Computed values

strontium hafnate (SrHfO3) (R-3c) by PBEsol -> density 7.747 g cm⁻³, mean nearest-neighbour distance 2.157 Å, length of lattice vector a 5.769 Å, c-axis lattice parameter 14.02 Å, avg. NN distance at the Hf site (6 neighbors) 2.067 Å; vs measured: SrHfO3 (orthorhombic perovskite, Pnma): density 7.6 g/cm³
Fe3CoPtNi (P4mm) by PBEsol -> density 11.21 g cm⁻³, mean nearest-neighbour distance 2.456 Å, length of lattice vector a 2.969 Å, c-axis lattice parameter 8.065 Å, avg. NN distance at the Pt site (14 neighbors) 2.736 Å